Task: estimate the B3LYP-D4/C-PCM result for the cleavage of the Si–O bond by aqueous F⁻ in the Si(OH)2F-OSi(OH)3 cluster model of SiO2 (1 M etchant, 2 more waters treated explicitly, associative channel) (remark: this method missed its lab check).
Answer: Gibbs free energy increase at 25 °C between the two points that define the ωB97M-V barrier 56.4 kJ/mol

Q: What does RPBE on r2SCAN+rVV10 geometries give for single Sn adatom on suspended monolayer 1H (trigonal prismatic) MoS2 with one Mo site occupied by Re (remark: the same calculation in r2SCAN+rVV10 missed its lab check; a lower state that displaces an atom of the sheet isn't counted)?
A: The E_bind at the most favourable binding site, free-atom reference, positive when bound is 0.71 eV and the energy at the most stable site relative to an adatom on the pristine sheet is -0.07 eV.

Task: estimate the optB86b-vdW on r2SCAN geometries result for Ag diffusion via vacancies in Mo3Si in Pm-3n (occupying the Mo lattice site, associated with a missing Mo atom) (remark: the same calculation in r2SCAN missed its lab check; an upper bound).
Answer: activation energy of diffusion at a fixed vacancy concentration 1.75 eV

Q: What does DD-r2SCAN + one-dimensional multiphonon theory with HSE06 coupling give for a F interstitial defect adjacent to a Li substitutional on Ga in GaN (total magnetic moment 1 μB for q = 0 and 0 μB for q = -1) (remark: the same atoms are lower as another defect; such values missed their lab check badly, and real capture can be far faster)?
A: The direct NMP electron capture cross section, 300 K, charge state 0 is 2.3e-23 cm².

Task: estimate the transition-state theory with Eckart tunneling on CCSD(T)//ωB97X-D3(BJ) result for the gas-phase abstraction pathway from SnCl2 + CH3 to SnCl + CH3Cl (remark: this method's rates of abstraction were about tenfold off measurements; a large T1 diagnostic; its basis overbinds saddles with such heavy atoms, so the barrier is probably too low).
Answer: log₁₀ of the rate coefficient in cm³ molecule⁻¹ s⁻¹ at 100 °C in the high-pressure limit -23.5, log₁₀ of the rate coefficient in cm³ molecule⁻¹ s⁻¹ at 200 °C in the high-pressure limit -21.2, log₁₀ of the rate coefficient in cm³ molecule⁻¹ s⁻¹ at 300 °C in the high-pressure limit -19.7 and log₁₀ of the rate coefficient in cm³ molecule⁻¹ s⁻¹ at 400 °C in the high-pressure limit -18.6

Q: What does HISS give for a Pt substitutional on Ti in rutile TiO2 (total magnetic moment 1 μB for q = +1 and 0 μB for q = 0) (remark: the carrier changes its orbital on the way; depends on the cell's size; such barriers missed their lab check, and real ones can be far lower)?
A: The classical barrier for electron capture at charge state +1 (configuration-coordinate diagram) is 1.29 eV and the Marcus electron-capture barrier, q = +1 is 1.14 eV.

Task: estimate the DFT-PBEsol result for the band of the symmetric N-C stretch of CH3 bonded to N (3 modes per cell) at the reacting site before the step O-Mo(NMe2)3* → O-MoH(NMe2)2* + MeN=CH2 (earlier: Mo(NMe2)4 binds at O-H and loses NMe2 as HNMe2) on (101) surface of α-cristobalite SiO2 with 4.9 Q³ silanols/nm² (simulation cell of 1.6 nm²) (remark: such values missed their lab check in r2SCAN+rVV10).
Answer: intensity-weighted mean harmonic frequency 926 cm-1

Q: What does hybrid DFT (HSE06) give for a C substitutional on Cd in CdTe (remark: spin-orbit coupling matters here, and is left out; a charge may not be stable)?
A: The (+2/+1) double donor level above the valence band is 0.45 eV, the (+2/+1) double donor level below the conduction band is 1.13 eV, the (+1/0) donor level above the valence band is 0.66 eV and the (+1/0) donor level below the conduction band is 0.91 eV.

Task: estimate the ωB97M-V/SMD//B3LYP-D4 result for Ge-H cleavage, GeH2(SiH3)-H cluster for SiGe, F⁻ with NH4⁺, aqueous (microsolvated by 3 additional H2O, c(preassociated etchant) = 1 mol/L, direct path without an adduct) (remark: this method missed its lab check; ωB97M-V's barriers for Ge and SiGe are far above those from measured etch rates).
Answer: gas-phase electronic term ΔE‡_gas of the Gibbs energy of activation at 25 °C 88.0 kJ/mol, continuum solvation contribution to the Gibbs energy of activation at 25 °C 18.5 kJ/mol, zero-point energy contribution to the Gibbs free energy of activation at 25 °C -5.4 kJ/mol, thermal enthalpy term in the activation free energy at 25 °C 3.4 kJ/mol and entropic component of the activation free energy (−TΔS, 25 °C) 39.7 kJ/mol

Task: estimate the r2SCAN+rVV10//rev-vdW-DF2 result for the reaction HCHO* → HCO* + H* on Ir(111) precovered with 1.9 (EtCp) per nm² (1.61 nm² cell) (remark: not checked against measurements).
Answer: ΔEr (each adsorbed species calculated separately) -0.46 eV

Q: What does DFT (r2SCAN) give for an Al-site vacancy adjacent to an O substitutional on As in AlAs (charge -2, C3v symmetry, local vibrational mode: the 4th highest of 4, 2-fold degenerate, in a phonon gap)?
A: The fraction of the mode's kinetic energy on a nearby As atom (3rd largest contribution among 5 such atoms) is 0.04, the normalized kinetic energy distribution (KED) weight of the As atom contributing 4th most to the mode out of 5 nearby is 0.02 and the normalized kinetic energy distribution (KED) weight of the As atom contributing 5th most to the mode out of 5 nearby is 0.02.

Task: estimate the PBEsol on HSE06 geometries result for an As dangling bond (backed by one As, one Ga and one In) with O in place of the As (charge -2; 1.6 Å into the In0.5Ga0.5As from the interface; nearest its centre are O at 0.0 Å, Ga at 1.8 Å and In at 2.0 Å) in a stack of Al2O3 on As-terminated In0.5Ga0.5As(001) (remark: atoms' shifts narrowly missed their lab check; one small model of the interface; the alloy is an ordered stand-in; includes a wider rearrangement of the stack).
Answer: initial-state contribution to the defect-induced As 3d binding-energy shift of an atom 3.8 Å from the defect's center -0.46 eV, initial-state contribution to the defect-induced As 3d binding-energy shift of an atom 4.0 Å from the defect's center -0.30 eV, initial-state contribution to the defect-induced Al 2p binding-energy shift of an atom 4.1 Å from the defect's center -0.35 eV, initial-state contribution to the defect-induced As 3d binding-energy shift of an atom 4.2 Å from the defect's center -1.02 eV, initial-state contribution to the defect-induced As 3d binding-energy shift of an atom 4.3 Å from the defect's center -0.43 eV and initial-state contribution to the defect-induced In 3d binding-energy shift of an atom 4.3 Å from the defect's center -0.38 eV

Task: estimate the PBEsol on r2SCAN+rVV10 geometries result for a wurtzite Zn0.67Mg0.33O(0001) film sandwiched between two Pd(111) electrodes under short-circuit boundary conditions (8 cation layers thick, ordered alloy with minority cations in zigzag chains, fcc Pd strained to match the film, abrupt interfaces, single domain) (remark: not checked against measurements; sensitive to spin).
Answer: out-of-plane internal field E_int in the film (positive if parallel to the polarization) 1.1 MV/cm

Task: estimate the DFT (r2SCAN) result for an O-site vacancy adjacent to a Ga substitutional on Hf in ZrHfO4 in Pc (O position, neighbour shell 2 Hf + 1 Zr averaging 2.11 Å, spin moment 0 μB at q = -1, 1 μB at q = -2) (remark: from an extrapolated curve; such barriers missed their lab check, and real ones can be far lower).
Answer: Marcus electron-capture barrier, q = -1 0.11 eV

Q: What does hybrid DFT (HSE06) give for a Ti substitutional on Hf adjacent to Si on the Hf site in hafnon (HfSiO4) (charge -1, spin 1/2, about Cs symmetry, nucleus: Ti with 7 O at 1.97 to 2.21 Å, part of the defect and with the most spin) (remark: transition-metal guests' couplings missed their lab check; the orbital term is left out, and may be large)?
A: The dipolar hyperfine constant T for ⁴⁷Ti (A∥ = a_iso + 2T) is 16.7 MHz.

Q: What does r2SCAN+rVV10 give for a C atom (in CH3Cl2Si; bonded to 3 H and Si) of reacted SiMeCl3 (split into CH3Cl2Si (on O) and Cl (on Hf)) on OH-terminated amorphous HfO2 (6.7 OH nm⁻²) (at a coverage of 0.84/nm²) (remark: one small patch, and a learned potential made the glass; other products may be lower)?
A: The C–H bond length is 1.09 angstrom, the C–Si bond length is 1.83 angstrom and the z − z(top heavy atom of the adsorbate-free surface) is -0.1 angstrom.

Q: What does PBEsol on r2SCAN geometries give for W interstitial in a-Ta3N5 (electron chemical potential at midgap) (remark: not checked against measurements; a learned potential made the glass; this method may prefer other sites)?
A: The lowest-energy charge state is 6 e.

Task: estimate the PBEsol on HSE06 geometries result for a Hf substitutional on Zr adjacent to a F substitutional on O in m-ZrO2 (charge 0, spin 1/2, on the O site with 3 Zr at a mean 2.09 Å, about C1 symmetry, nucleus: Zr with 6 O at 2.12 to 2.26 Å and 1 F at 2.23 Å, with the most spin) (remark: hardly checked against measurements for such a metal; the orbital term is left out, and may be large; the isotropic part lacks core polarization).
Answer: axial hyperfine parameter b of ⁹¹Zr (defined by A∥ = a + 2b) -9.30 MHz

Q: What does a mean-field microkinetic model on optB88-vdW//rev-vdW-DF2 (worse than guessing on published processes) give for thermal ALD of Mo5Si3 on Si-terminated Mo5Si3(110) from Mo((CH3)3CN)2(N(CH3)2)2, then SiH3N(CH3)2 (doses: 10 Pa for 2 s then 100 Pa for 10 s, with 5 s purges) (remark: this model missed its lab check; growth from the precursor alone may be false; the model has no sink for the precursor's carbon, so any that stays limits growth; no growth of Mo5Si3, with solid C favoured; that may be false, as this functional puts deposition too far uphill)?
A: The net Mo gain per ALD cycle at a substrate temperature of 100 °C is 0.00 atoms/nm² and the net Si gain per ALD cycle at a substrate temperature of 100 °C is 0.00 atoms/nm².

Q: What does r2SCAN ΔSCF give for a Ga atom (with a share of the trapped electrons; neighbours O at 1.94, 1.99 and 2.13 Å; nearest metal Ga at 2.92 Å; 1.89 Å from the defect) at an O vacancy (charge 0; the missing O was bonded to 3 Ga; nearest metals Ga at 1.9 Å, Ga at 2.2 Å, Ga at 2.4 Å, Ga at 2.6 Å and Ga at 3.9 Å) in amorphous In-Ga mixed oxide with a molar In-to-Ga ratio of 1:5 (remark: not checked against measurements; a learned potential made the glass)?
A: The Ga 2p core-level binding energy shift relative to the Ga average in the defect-free film is -1.31 eV.

Task: estimate the hybrid DFT (HSE06) result for Ge on C's site next to Mg on C's site in C in Fd-3m (charge -1, spin 1/2, about Cs symmetry).
Answer: total spin-up minus spin-down population of the C atoms 0.96 electrons, total spin-up minus spin-down population of the Ge atoms 0.01 electrons and total spin-up minus spin-down population of the Mg atoms 0.02 electrons

Q: What does DFT (r2SCAN) give for an O atom (bonded to 2 In and 2 Zn at 1.89 to 2.26 Å) in amorphous In-Ga-Zn oxide (In:Ga:Zn = 2:1:3) (defect-free, quenched sample 3) (remark: such values missed their lab check; a learned potential made the glass)?
A: The ¹⁷O NMR quadrupolar coupling parameter C_Q is 1.07 MHz and the asymmetry parameter η of the electric field gradient tensor is 0.76.

Q: What does DD-PBE0 on HSE06 geometries give for P on the In site in InP (charge +1, spin 1/2, about C3v symmetry, nucleus: In with 4 P at 2.55 to 2.57 Å, 2.57 Å from the atom with the most spin, mean of 3 alike) (remark: its structure isn't quite that of the measured centre)?
A: The net spin within the atom's Voronoi cell is 0.018 electrons.

Task: estimate the PBEsol on rescaled r2SCAN geometries result for a free-standing 1.24 nm thick (111) film of TiSi2 in Fddd (a < b < c setting, 20 atomic layers, Si-terminated on both faces with the cut 0.28 Å above the next Si layer, ordered F adlayer of 4.4 atoms/nm² on the top face) (remark: this method missed its lab check on elements' work functions).
Answer: average work function of the top and bottom surfaces 5.11 eV